Computed values

r2SCAN+rVV10 run on non-crystalline SiO₂, reaction Si-O + HBr → Si-Br + H-O of one molecule with one Si-O bond, representative scissile bond of 1.62 Å, attacked Si center 4-fold coordinated by O, departing O 2-fold by Si with a bond angle of 128° (remark: this method missed its lab check on reaction energies; a learned potential made the glass) finished: reaction energy relative to the gas-phase molecule and the pristine glass (negative = exothermic) = 1.19 eV